DFT results

ZnTlAsO4 (P2_1)
functional: DD-r²SCANH with spin-orbit coupling
difference between the lowest direct and fundamental band gaps (E_dir − Eg) in DD-r2SCANH: 0.10 eV

PtS (P42/mmc)
functional: DD-r²SCANH with spin-orbit coupling
difference between the lowest direct and fundamental band gaps (E_dir − Eg) in DD-r2SCANH: 0.00 eV

In2Ti2O7 (C2/m)
functional: DD-r²SCANH with spin-orbit coupling
difference between the lowest direct and fundamental band gaps (E_dir − Eg) in DD-r2SCANH: 0.01 eV

SrAs2O6 (P-31m)
functional: DD-r²SCANH with spin-orbit coupling
difference between the lowest direct and fundamental band gaps (E_dir − Eg) in DD-r2SCANH: 0.26 eV

barium selenite (P2_1/m)
functional: DD-r²SCANH with spin-orbit coupling
difference between the lowest direct and fundamental band gaps (E_dir − Eg) in DD-r2SCANH: 0.00 eV

lanthanum hafnium oxide pyrochlore
functional: DD-r²SCANH with spin-orbit coupling
difference between the lowest direct and fundamental band gaps (E_dir − Eg) in DD-r2SCANH: 0.00 eV

aluminum antimonide (F-43m)
functional: DD-r²SCANH with spin-orbit coupling
difference between the lowest direct and fundamental band gaps (E_dir − Eg) in DD-r2SCANH: 0.56 eV

Cu2MgSiTe4 (I-42m)
functional: DD-r²SCANH with spin-orbit coupling
difference between the lowest direct and fundamental band gaps (E_dir − Eg) in DD-r2SCANH: 0.07 eV

Ag2Ga2Te3Se (C2)
functional: DD-r²SCANH with spin-orbit coupling
difference between the lowest direct and fundamental band gaps (E_dir − Eg) in DD-r2SCANH: 0.00 eV

lead metaniobate (C2/c)
functional: DD-r²SCANH with spin-orbit coupling
difference between the lowest direct and fundamental band gaps (E_dir − Eg) in DD-r2SCANH: 0.02 eV

Mg2ZnS3 (Cmc21)
functional: DD-r²SCANH with spin-orbit coupling
difference between the lowest direct and fundamental band gaps (E_dir − Eg) in DD-r2SCANH: 0.00 eV

Be2BaN2 (I4/mcm)
functional: DD-r²SCANH with spin-orbit coupling
difference between the lowest direct and fundamental band gaps (E_dir − Eg) in DD-r2SCANH: 0.05 eV

vanadium(V) oxide (C2/m)
functional: DD-r²SCANH
difference between the lowest direct and fundamental band gaps (E_dir − Eg) in DD-r2SCANH: 0.15 eV

Mg6SeS5 (C2/m)
functional: DD-r²SCANH with spin-orbit coupling
difference between the lowest direct and fundamental band gaps (E_dir − Eg) in DD-r2SCANH: 0.15 eV

Zn2SrO3 (Immm)
functional: DD-r²SCANH with spin-orbit coupling
difference between the lowest direct and fundamental band gaps (E_dir − Eg) in DD-r2SCANH: 0.66 eV

MgTe3O8 (P4_2/m)
functional: DD-r²SCANH with spin-orbit coupling
difference between the lowest direct and fundamental band gaps (E_dir − Eg) in DD-r2SCANH: 0.07 eV

Mg2BaO3 (Immm)
functional: DD-r²SCANH with spin-orbit coupling
difference between the lowest direct and fundamental band gaps (E_dir − Eg) in DD-r2SCANH: 0.28 eV

SnTi3Y4O14 (R-3m)
functional: DD-r²SCANH with spin-orbit coupling
difference between the lowest direct and fundamental band gaps (E_dir − Eg) in DD-r2SCANH: 0.00 eV

wurtzite zinc(II) oxide (P6_3mc)
functional: DD-r²SCANH with spin-orbit coupling
difference between the lowest direct and fundamental band gaps (E_dir − Eg) in DD-r2SCANH: 0.00 eV

CaMoN3 (C2/m)
functional: DD-r²SCANH with spin-orbit coupling
difference between the lowest direct and fundamental band gaps (E_dir − Eg) in DD-r2SCANH: 0.00 eV

double perovskite MgLa2GeO6
functional: DD-r²SCANH with spin-orbit coupling
difference between the lowest direct and fundamental band gaps (E_dir − Eg) in DD-r2SCANH: 0.10 eV

double perovskite ScCa2SbO6
functional: DD-r²SCANH with spin-orbit coupling
difference between the lowest direct and fundamental band gaps (E_dir − Eg) in DD-r2SCANH: 0.19 eV

AlGaCu2Te4 (I-4)
functional: DD-r²SCANH with spin-orbit coupling
difference between the lowest direct and fundamental band gaps (E_dir − Eg) in DD-r2SCANH: 0.14 eV

Ruddlesden-Popper barium orthostannate
functional: DD-r²SCANH with spin-orbit coupling
difference between the lowest direct and fundamental band gaps (E_dir − Eg) in DD-r2SCANH: 0.33 eV